First-principles data

* Al₃Ti (titanium trialuminide) (space group #139), titanium atoms randomly occupying aluminum lattice sites, DO22 structure, 3.1 defects/100 lattice sites = 4% of Al positions: LDA on PBEsol geometries density of states at the Fermi level 0.51 states/(eV atom)
* Ag (elemental silver) (space group #225), free-standing [111] nanowire (d = 0.77 nm), 19 atoms in one repeat length: PBEsol on rescaled r²SCAN geometries density of states at the Fermi level 0.328 states/(eV atom)
* WSi₂ (tungsten silicide) (space group #139), unsupported (110) film with a thickness of 1.14 nm, made, number of atomic layers N = 5: RPBE on rescaled r²SCAN geometries density of states at the Fermi level 0.451 states/(eV atom)
* Ir (iridium) (space group #225), free-standing [111] nanowire (d = 0.81 nm), 24 atoms in one repeat length: r2SCAN meta-GGA (remark: magnetic here, unlike the bulk, perhaps spuriously; functionals differ widely on its moments; another spin state competes) density of states at the Fermi level 1.04 states/(eV atom)
* IrAl (space group #221), unsupported (110) film with a thickness of 1.06 nm, made, slab of 5 atomic layers, ordered N adlayer (7.9 atoms/nm²) on the top surface: r2SCAN meta-GGA (remark: the adsorbed layer is unstable against desorbing as molecules) Fermi-level DOS normalized per conductor atom 0.277 states/(eV atom)
* CuAl (space group C2/m), randomly placed Al atoms on Cu sites, 3.0 per 100 lattice sites, or 6% of the Cu sites: DFT (PBEsol) density of states at the Fermi level 0.24 states/(eV atom)
* TiN (titanium mononitride) (space group #225), free-standing [111] nanowire (d = 0.63 nm), 24 atoms/cell, cell formula Ti₁₂N₁₂: r2SCAN meta-GGA (remark: magnetic here, unlike the bulk, perhaps spuriously) density of states at the Fermi level 0.397 states/(eV atom)
* Cu (copper) (space group #225), unsupported (110) film with a thickness of 5.06 nm, made, number of atomic layers N = 40: r2SCAN meta-GGA density of states at the Fermi level 0.301 states/(eV atom)
* Rh (metallic rhodium) (space group #225), unsupported (100) film with a thickness of 0.19 nm, made, 1-atom-thick layer: RPBE on rescaled r²SCAN geometries density of states at the Fermi level 2.06 states/(eV atom)
* RhSi (rhodium monosilicide) (space group #62), silicon atoms randomly occupying rhodium lattice sites, Rh-site fraction 6%, overall site fraction 3.0/100: DFT (PBEsol) (remark: a cell changed shape, which a film might not allow) density of states at the Fermi level 0.25 states/(eV atom)
* HfN (hafnium mononitride) (space group #225), randomly distributed Hf vacancies, Hf-site fraction 12%, overall site fraction 5.8/100: LDA on PBEsol geometries density of states at the Fermi level 0.22 states/(eV atom)
* Ru₃₅Al₆₅ in amorphous form, structure obtained by quenching the liquid: LDA on PBEsol geometries (remark: one sample is partly crystalline; a learned potential made the glass) density of states at the Fermi level 0.38 states/(eV atom)
* RuAl (space group Pm-3m), randomly placed S atoms on Al sites, 11.8 per 100 lattice sites, or 24% of the Al sites: r²SCAN on PBEsol geometries density of states at the Fermi level 0.28 states/(eV atom)
* Os (osmium) (space group #194), unsupported (10-10) film with a thickness of 0.47 nm, made, 4-atomic-layer slab, Os-terminated on both sides with an unrelaxed first interlayer spacing of 0.79 Å: r2SCAN meta-GGA density of states at the Fermi level 1.08 states/(eV atom)
* NbAs (niobium monoarsenide) (space group #109), free-standing [110] nanowire (d = 0.61 nm), 8 atoms/cell, cell formula Nb₄As₄: RPBE on rescaled r²SCAN geometries (remark: partly reconstructed from the ideal cut) density of states at the Fermi level 0.323 states/(eV atom)
* LiAl in amorphous form, structure obtained by quenching the liquid: r²SCAN on PBEsol geometries (remark: a learned potential made the glass) density of states at the Fermi level 0.26 states/(eV atom), energy above the Fd-3m crystal 0.126 eV/atom
* Al₃Sc (scandium trialuminide) (space group #221), unsupported (100) film with a thickness of 1.02 nm, made, 5 atomic layers, Al-terminated on both sides, ordered H adlayer of 6 atoms/nm² on the top surface: RPBE on rescaled r²SCAN geometries Fermi-level DOS normalized per conductor atom 0.496 states/(eV atom)
* NiAl (nickel monoaluminide) (space group #221), unsupported (110) film with a thickness of 0.61 nm, made, slab of 3 atomic layers, ordered Cl adlayer (8.6 atoms/nm²) on the top surface: RPBE on rescaled r²SCAN geometries Fermi-level DOS normalized per conductor atom 0.453 states/(eV atom)
* CoSi₂ (cobalt disilicide) (space group #225), H atoms randomly occupying interstitial sites, 12.1 defects per 100 lattice sites: DFT (PBEsol) (remark: not fully relaxed) density of states at the Fermi level 0.23 states/(eV atom)
* NiSi₂ (nickel disilicide) (space group #225), germanium atoms randomly occupying silicon lattice sites, Si-site fraction 18%, overall site fraction 12.1/100: r²SCAN on PBEsol geometries density of states at the Fermi level 0.29 states/(eV atom)
* Ir₈₀Al₂₀ in amorphous form, structure obtained by quenching the liquid: r²SCAN on PBEsol geometries (remark: a learned potential made the glass) density of states at the Fermi level 0.83 states/(eV atom)
* VSi2 (space group P6222), free-standing 0.79 nm diameter [2-1-10] nanowire, 18 atoms per repeat, as V6Si12: r2SCAN meta-GGA (remark: partly reconstructed from the ideal cut; magnetic here, unlike the bulk, perhaps spuriously; functionals differ widely on its moments) density of states at the Fermi level 0.388 states/(eV atom)
* CoSi (cobalt monosilicide) (space group #198), germanium atoms randomly occupying silicon lattice sites, Si-site fraction 12%, overall site fraction 6.2/100: r²SCAN on PBEsol geometries density of states at the Fermi level 0.16 states/(eV atom)
* Rh₈₀B₂₀ in amorphous form, structure obtained by quenching the liquid: LDA on PBEsol geometries (remark: a learned potential made the glass) density of states at the Fermi level 1.2 states/(eV atom)
* Ni₂Al₃ (space group #164), randomly distributed Al vacancies, Al-site fraction 10%, overall site fraction 6.0/100: LDA on PBEsol geometries density of states at the Fermi level 0.37 states/(eV atom)
* TiC (titanium monocarbide) (space group #225), oxygen atoms randomly occupying carbon lattice sites, C-site fraction 24%, overall site fraction 12.0/100: DFT (PBEsol) density of states at the Fermi level 0.32 states/(eV atom)
* Al8Mo3 (space group C2/m), randomly placed Al atoms on Mo sites, 6.1 per 100 lattice sites, or 22% of the Mo sites: DFT (PBEsol) density of states at the Fermi level 0.32 states/(eV atom)
* Os₂Al₃ (space group #139), randomly distributed Os vacancies, Os-site fraction 15%, overall site fraction 6.0/100: r²SCAN on PBEsol geometries density of states at the Fermi level 0.30 states/(eV atom)
* Ta (space group Im-3m), free-standing 0.98 nm diameter [111] nanowire, 12 atoms per repeat: PBEsol on rescaled r²SCAN geometries (remark: functionals differ widely on its moments) density of states at the Fermi level 1.51 states/(eV atom)
* RhAl (rhodium aluminide) (space group #221), copper atoms randomly occupying aluminum lattice sites, Al-site fraction 6%, overall site fraction 2.8/100: LDA on PBEsol geometries density of states at the Fermi level 0.15 states/(eV atom)
* amorphous W80O20, melt-quenched: LDA on PBEsol geometries (remark: a learned potential made the glass) density of states at the Fermi level 0.61 states/(eV atom)
* Au (gold) (space group #225), free-standing [100] nanowire (d = 0.87 nm), 14 atoms in one repeat length: PBEsol + non-self-consistent spin-orbit coupling on rescaled r²SCAN geometries (remark: partly reconstructed from the ideal cut) density of states at the Fermi level 0.460 states/(eV atom)